With r²SCAN+U, we obtain for the (001) surface plane of NiTi2O5 (space group #63) (outermost layer half a plane of NiO, subsurface O, from the bulk band edges) an ionization potential of 6.0 eV.
Calculations on the (10-11) surface of KLaFe(CN)6 (space group P-31c) (ending in half a plane of FeN2 over K, from the bulk band edges) with HSE06 yield an ionization potential of 6.6 eV.
With r2SCAN, we obtain for the (001) surface plane of ordered CuIn0.5Ga0.5Se2 (space group #121) (outermost layer half a plane of Cu, subsurface 2 Se, from the bulk band edges) an ionization potential of 4.7 eV.
With HSE06, we obtain for the (110) surface of Ga7AlSb8 (space group F-43m) (ending in Ga4Sb4 over Ga3AlSb4, from the bulk band edges) an ionization potential of 4.8 eV.
Calculations on the (112) surface of T-YTaO4 (space group I41/a) (ending in O over 2 O, from the bulk band edges) with HSE06 yield an ionization potential of 8.6 eV.
Calculations on the (001) surface plane of β-BiNbO4 (outermost layer O, subsurface Bi, from the bulk band edges) with r2SCAN yield an ionization potential of 6.9 eV.
With r²SCAN+U, we obtain for the (10-10) surface plane of ordered Ba0.5Ca0.5Fe2O4 (space group #162) (outermost layer BaCaO2, subsurface Fe2O3, from the bulk band edges) an ionization potential of 5.1 eV.
Calculations on the (100) surface plane of CuGaSiSe4 (space group #82) (outermost layer half a plane of Se, subsurface CuGaSi, from the bulk band edges) with r2SCAN yield an ionization potential of 6.0 eV.
With r2SCAN, we obtain for the (100) surface of BaSr3Ti4O12 (space group I4mm) (ending in Ti4O8 over BaSr3O4, from the bulk band edges) an ionization potential of 6.6 eV.
With HSE06, we obtain for the (001) surface plane of AsSe2 (space group #5) (outermost layer Se, subsurface AsSe, from the bulk band edges) an ionization potential of 5.4 eV.
Calculations on the (0001) surface of Cs3Zr7BCl20 (space group R-3c) (ending in 5 Cl (out of ZrCl12) over 3 Zr, Cs3BCl6, Cl, 3 Zr and ZrCl12, from the bulk band edges) with HSE06 yield an ionization potential of 5.7 eV.
With r²SCAN+U, we obtain for the (10-11) surface plane of MnPtF6 (space group #148) (outermost layer half a plane of Mn, subsurface F, from the bulk band edges) an ionization potential of 8.0 eV.
Calculations on the (100) surface of galena (PbS) (space group Fm-3m) (ending in PbS over PbS, from the bulk band edges) with HSE06 yield an ionization potential of 4.4 eV. In experiments on PbS (Fm-3m), the ionisation energy is 5 eV (photoemission threshold).
With HSE06, we obtain for the (010) surface plane of C30H28CuN8O6S2 (space group #2) (outermost layer H (out of H2N), subsurface C, HN (out of H2N), C, C, H, C, C, HO2, C, H, N, C, N, C2H3O, C, C2H2, C, H, H, 2 H and 2 C, from the bulk band edges) an ionization potential of 7.3 eV.
Calculations on the (11-20) surface of Cd2SeS (space group P3m1) (ending in Cd2SeS over Cd2SeS, from the bulk band edges) with HSE06 yield an ionization potential of 6.3 eV.
With HSE06, we obtain for the (40-1) surface plane of Li2Nb4O11 (space group #12) (outermost layer O, subsurface Li (out of LiO), half a plane of Nb, 2 O, O (out of LiO) and Nb, from the bulk band edges) an ionization potential of 8.3 eV.
Calculations on the (10-14) surface of SnSb2Te4 (space group R-3m) (ending in Te over Sb, from the bulk band edges) with r²SCAN+rVV10 yield an ionization potential of 4.6 eV.
With HSE06, we obtain for the (110) surface plane of ZnNi9O10 (space group #2) (outermost layer Ni5O5, subsurface ZnNi4O5, from the bulk band edges) an ionization potential of 5.7 eV.
Calculations on the (10-116) surface plane of ordered ZnSe0.75S0.25 (space group #160) (outermost layer Zn4Se3S, subsurface Zn4Se3S, from the bulk band edges) with r2SCAN yield an ionization potential of 5.9 eV.
With HSE06, we obtain for the (110) surface of Hg2CdZnS4 (space group I-42m) (ending in S over 2 Hg, from the bulk band edges) an ionization potential of 6.5 eV.
Calculations on the (010) surface plane of ordered Sr0.2Ca0.8Se (space group #12) (outermost layer SrCa4Se5, subsurface SrCa4Se5, from the bulk band edges) with r²SCAN+rVV10 yield an ionization potential of 5.0 eV.
With HSE06, we obtain for the (001) surface plane of AgCuCdSiS4 (space group #82) (outermost layer Ag (out of AgCu), subsurface 2 S, from the bulk band edges) an ionization potential of 5.5 eV.
With r2SCAN, we obtain for the (011) surface plane of CuInSeS (space group #24) (outermost layer Cu, subsurface S, from the bulk band edges) an ionization potential of 5.2 eV.
Calculations on the (101) surface plane of CuScOSe (space group #129) (outermost layer Sc, subsurface CuO, from the bulk band edges) with r2SCAN yield an ionization potential of 3.8 eV.